Computed values

Calculations on gaseous GeMe2I2 (name: diiododimethylgermane) with binary-encounter-Bethe (BEB) theory on G0W0 levels//ωB97X-D3(BJ) (remark: this method missed its lab check) yield a maximum total electron-impact ionization cross section of 21.1 Å². With r2SCAN with semicore states, we obtain for amorphous In-Ga oxide (In:Ga = 3:1) (defect-free) (remark: such values missed their lab check, which had only other elements; a learned potential made the glass) a mean absolute C_Q(¹¹⁵In), avg. of 8 quenched samples of 221 MHz, an average magnitude of the ¹¹⁵In quadrupole coupling constant C_Q, lowest of 8 melt-quenched structures of 208 MHz, a mean absolute ¹¹⁵In quadrupolar coupling constant C_Q (maximum of 8 quenched samples) of 236 MHz and a 1σ scatter of the mean absolute C_Q = e²qQ/h of ¹¹⁵In over 8 quenched samples of 11 MHz. Calculations on the Hf-H pair (Hf_Al–H_i) in aluminum nitride (charge -1, spin 1/2, about C1 symmetry, nucleus: Al with 4 N at 1.88 to 1.95 Å, 3.01 Å from the atom with the most spin) with HSE06 yield a ²⁷Al C_Q of -2.64 MHz, an EFG asymmetry (V_xx − V_yy)/V_zz of 0.25, an atomic spin population (Voronoi partitioning) of 0.140 electrons, a l = 0 projected spin population in the atom's PAW sphere of 0.001 electrons, a N_p↑ − N_p↓ in the atom's PAW sphere of 0.017 electrons and a d-orbital spin population in the atom's PAW sphere of 0.016 electrons. Calculations on a V_N–Cl complex near the Al2O3/Al0.25Ga0.75N(0001) interface (1.5 Å into the Al0.25Ga0.75N from interface 1, the Ga face, (0001), of Al0.25Ga0.75N against Al2O3) with HISS (remark: one site in one model; the same calculation in HSE06 missed its lab check) yield a (+2/0) charge transition level above the VBM of Al0.25Ga0.75N of 3.97 eV. Calculations on thermal-mode ALD of NiSi2, step 1 NiCl2, step 2 SiH3N(CH3)2, on the Si-terminated NiSi2(111) growth surface (doses: 10 Pa for 2 s then 100 Pa for 10 s, with 5 s purges) with a mean-field microkinetic model on RPBE//rev-vdW-DF2 (worse than guessing on published processes) (remark: this model missed its lab check; growth may be false or begin too cold, as the functionals may put it too far downhill; growth from the precursor alone may be false; some by-products' volatility is assumed; saturation is unsure, as dense layers rebuild the surface; no growth of NiSi2) yield a net growth per cycle (GPC) of Ni at 300 °C of 0.00 atoms/nm². Calculations on a single Ti adatom on Cu(111) under 1.5% of biaxial compression with r2SCAN+rVV10 yield a distance to the closest Cu atom at the transition state for the easiest surface hop of 2.46 Å, a vertical distance above the clean surface's outermost atom at the saddle of the minimum-barrier hop of 1.94 Å, a QTAIM (Bader) charge at the saddle point of the lowest-barrier hop of 0.98 e and a magnitude of the adatom's Hirshfeld spin moment at the transition state of the lowest-barrier hop of 1.90 μ_B. Calculations on the aqueous cleavage of the Si-H bond of SiH2(GeH3)-H (a cluster model of SiGe) by water (helped by NH3) (3 further explicit waters, etchant at 1 mol/L, associative path) with ωB97M-V/SMD//B3LYP-D4 (remark: this method missed its lab check) yield a Gibbs energy of activation at 25 °C taken as the largest increase from the reactants or any preceding minimum of 97.7 kJ/mol, a common logarithm of the transition-state theory (TST) rate per bond per second in 1 molar etchant at 25 °C of -4.3 and a per-bond log_10(k_TST/L mol⁻¹ s⁻¹) at 25 °C in the dilute limit of -4.3. Calculations on the etch step (*Ge)GeH2F + H(g) → *Ge• + GeH3F(g) (H• breaking the last Ge-Ge back bond) on Ge(111):H with one H per top Ge (1.25 nm² cell) with r2SCAN+rVV10 (remark: not checked against measurements) yield an adsorption energy before reaction (negative if bound) of -0.04 eV, an energy change of reaction, separated reactants to products after desorption of -1.00 eV, a ΔE_rxn (separated reactants → adsorbed products, before desorption) of -1.25 eV and a product desorption energy of 0.24 eV. Calculations on the Ag-Na pair (Ag_Zn–Na_Zn) in zinc(II) oxide (charge 0, spin 1, about Cs symmetry, nucleus: Zn with 4 O at 1.95 to 2.02 Å, 3.25 Å from the atom with the most spin, mean of 2 alike) with PBEsol on HSE06 geometries (remark: the isotropic part lacks core polarization) yield an isotropic hyperfine coupling constant of ⁶⁷Zn of -3.38 MHz and a ⁶⁷Zn anisotropic hyperfine constant b (A∥ = a + 2b) of 0.56 MHz. With rev-vdW-DF2, we obtain for Al(C2H5)2F(ads) → Al(C2H5)F(ads) + C2H5(ads) on NiAl(100) with Al termination (remark: this method puts whole depositions too far uphill) a reaction energy for separately adsorbed reactants and products of -0.55 eV. With PBEsol + Landauer transport, we obtain for the Cu-decorated Σ9 (221)[1-10] symmetric tilt grain boundary in bcc Mo (substituting for Mo, 1.12 solute atoms per nm²) (remark: the same calculation in r2SCAN missed its lab check on pure metals' clean boundaries; may not be converged) a RA_doped − RA_clean of -0.030 fΩ m², an areal resistance of 0.816 fΩ m², a 1 − T̄ (T̄ = mean electron transmission probability) of 50.2 % and a G/A (Landauer) of 0.6158 ×10¹⁵ S/m². With HSE06 (relaxed in HSE06), we obtain for interstitial H in amorphous In-Sn-Zn-O with an In:Sn:Zn atomic ratio of 1:1:1 (150-atom sample no. 1, Fermi level at the conduction band minimum, against ½H2) (remark: a learned potential made the glass; not checked against measurements) a formation energy E^f[X^q] of the lowest-energy site, q = +1 of -1.62 eV and a defect formation energy at the lowest-energy site (q = -1, only the hydride counted for q = -1) of 1.02 eV. Calculations on polar orthorhombic (Pca21) Hf0.5Zr0.5O2 with Sc on 12.5% of the cation sites and compensating vacancies on 3.12% of the O sites (clamped to the polar phase's (001) plane at +2% biaxial strain, in its own lowest orientation, one quasi-random Hf14Zr14Sc4O62 cell) with r2SCAN+rVV10 (remark: not checked against measurements) yield a pseudocubic lattice parameter, shortest axis of 4.989 Å, an intermediate edge length of the pseudocubic cell of 5.145 Å and a longest pseudocubic lattice parameter of 5.320 Å. With rev-vdW-DF2//r2SCAN+rVV10, we obtain for the reaction O-H* + Ta(NMe2)5 → O-Ta(NMe2)4* + HNMe2 (first ligand exchange) on hydroxylated monoclinic ZrO2 (-111) with terminal OH, bridging OH and H2O densities of 2.3, 2.3 and 2.3 nm⁻² respectively (1.33 nm² cell) (remark: not checked against measurements) an adsorption energy before reaction (negative if bound) of -0.75 eV, an energy change on going from the separated reactants to the separated products of -0.46 eV, a reaction energy at the most stable site found, from separated reactants to separated products of -1.07 eV, a ΔE_rxn from the separated reactants to the adsorbed products, prior to desorption of -1.01 eV and a desorption energy of the gaseous product of 0.54 eV. With a mean-field microkinetic model on RPBE//rev-vdW-DF2 (worse than guessing on published processes), we obtain for thermal ALD of Ni2Al3 on Al-terminated Ni2Al3(10-11) using Ni(CH2CHCH2)Cp, Al(CH3)2Cl and H2 dosed in that order (doses: 10 Pa for 2 s then 100 Pa for 10 s then 100 Pa for 10 s, with 5 s purges) (remark: this model missed its lab check; growth from the precursor alone may be false; the model has no sink for the precursor's carbon, so any that stays limits growth; no growth of Ni2Al3; that may be false, as this functional puts deposition too far uphill) a net growth per cycle (GPC) of Al at 100 °C of 0.00 atoms/nm² and a net growth per cycle (GPC) of Ni at 100 °C of 0.00 atoms/nm². With PBEsol ΔSCF on r2SCAN+rVV10 geometries, we obtain for a Cl atom (bonded to Si, and to Pt of the surface) of intact adsorbed SiMe3Cl on clean Pt(111) (coverage 0.94 per nm²) (remark: its lab check passed, but had no case like this; at best metastable, as a reacted form is lower) a Cl 2p3/2 binding energy (referenced to the Fermi level, calibrated to one measured line) of 198.86 eV.